| formula | symmetry | system | theory | largest local magnetic moment (spin contribution) [Bohr magnetons] |
|---|---|---|---|---|
| CuMoO4 | Cmcm, #63 | - | r2SCAN+rVV10 | 0.709 |
| Sr2CuCrO3S | P4/nmm, #129 | (100) slab, 9.7-Å-thick slab | DFT (PBEsol) | 2.342 |